Simulation summary

1. (1 0 0) orthorhombic Mn2CoNiP2 surface (space group Pmn21), 6.8 Å thick layer: DFT-PBEsol net spin moment 0.97 Bohr magnetons per atom
2. VWSi4 (space group Cmmm), (010) surface, 11.7 Å film: r²SCAN+rVV10 (remark: doubtful: it includes the strain energy of another functional's geometry) surface energy γ 2.71 J m⁻²
3. ZrTa2C3 (space group P-3m1), W substituting for Ta, 1 in 8: rSCAN near-Fermi-level density of states (DOS, window half-width ≈ 0.4 eV) 0.289 states/eV per atom
4. cubic ZrNF (zirconium nitride fluoride) (space group F-43m), (1 1 0) surface plane, 9.1 Å thick layer: r²SCAN+rVV10 (remark: doubtful: it includes the strain energy of another functional's geometry) surface energy γ 1.36 J m⁻²
5. MoSSe (space group Cm), neutral Mo vacancy (next to 2 S and 4 Se), 24-atom cell, from the pure elements: r²SCAN+D3(BJ) formation energy E_f 5.58 eV
6. orthorhombic LiB2C4 (space group Cmmm), neutral Li-site vacancy, 28-atom cell, μi = μi(pure element): DFT-PBE formation energy E_f 2.34 eV
7. cubic In4SbAs3 (space group P-43m): DFT-PBEsol excess enthalpy over a mechanical mixture of F-43m InAs and F-43m InSb 16.68 meV per atom
8. PbFI, substitutional Bi on the Pb site in a sheet, at an equibiaxial in-plane strain of +1.5%, 1 of every 8 replaced: DFT-PBE lattice parameter a 4.279 angstrom, separation of the outermost nuclei along the surface normal 6.410 angstrom, avg. dopant–NN distance (4 neighbors) 3.093 angstrom, relative variation of the area per atom 0.000 %
9. tetragonal RbNaH2 (space group P4/mmm): PET-MAD-S 1.6+D3(BJ) (machine-learned potential) (remark: doubtful: the cell and its end members may not have kept one structure) excess enthalpy over a mechanical mixture of Fm-3m NaH and Fm-3m RbH 114.7 meV per atom
10. (0 1 0) monoclinic Ga5P4As surface (space group Cm), 3.9 Å thick layer: MACE-MPA-0+D3(BJ) (machine-learned potential) surface energy γ 0.89 J m⁻²
11. LiHS (space group Pmc21), neutral S vacancy (site 2 of 2), 24-atom cell: HSE06@PBE computed largest energy gap near the Fermi level 4.709 eV, computed highest occupied to lowest unoccupied eigenvalue gap 4.709 eV
12. hexagonal AuGaO2 (space group P63/mmc), neutral Ga-on-Au antisite defect, 32-atom cell, μi = μi(pure element): DFT-PBE formation energy E_f -1.18 eV
13. tetragonal CaIn (space group I4/mmm): DFT-PBEsol computed bandgap 0.00 eV
14. monoclinic indium monoselenide (space group C2/m), freestanding sheet, layer count 2: PBE+D3(BJ) ionisation energy 5.46 eV
15. (11-20) R8 germanium surface (space group R-3), hydrogen-terminated film, 16.0 Å thick: PET-OMAD-S (machine-learned potential) surface energy γ relative to the bulk crystal and gas-phase H2 0.456 J m⁻²
16. Cd2In2O5 (space group P-3m1), sheet, 2 layers: PBE+D3(BJ) (remark: doubtful) mean spacing of neighbouring layers 12.55 angstrom
17. In2Ga2AlSb5 (space group R3m), Cd substituting for Al, 1 in 4: DFT-PBE ΔE_sub 0.51 eV
18. orthorhombic Co2NiSi6 (space group Immm): DFT-PBEsol near-Fermi-level density of states (DOS, window half-width ≈ 0.4 eV) 0.246 states/eV per atom
19. monoclinic InGaP2 (space group Cm), substitutional Se on the P site (site 2 of 6), site fraction 1/18: AM05 (remark: doubtful: it includes the strain energy of another functional's geometry) ΔE_sub 0.60 eV
20. rhombohedral BiSbSTe2 (space group R3m), freestanding sheet, layer number N = 1: PBE+D3(BJ) mean distance to the closest neighbouring atom 2.925 angstrom, separation of the outermost nuclei along the surface normal 7.234 angstrom, lattice parameter a 4.184 angstrom
21. cubic Zr3Tl (space group Pm-3n): DFT-PBEsol near-Fermi-level density of states (DOS, window half-width ≈ 0.4 eV) 0.978 states/eV per atom
22. HfO2 (space group Pca21), (010) surface, 15.2 Å film: HSE06@PBE computed bandgap 5.28 eV [experimental value: bulk HfO2 (phase not stated): band gap = 5.9 eV]
23. trigonal Mo4SSe7 (space group P3m1), neutral Mo-site vacancy (site 4 of 4), 36-atom cell, μi = μi(pure element): PBE+D3(BJ) formation energy E_f 5.35 eV
24. trigonal Ca2AsCl (space group P3m1), substitutional S on the Cl site, site fraction 1/9: PBE+D3(BJ) ΔE_sub 1.48 eV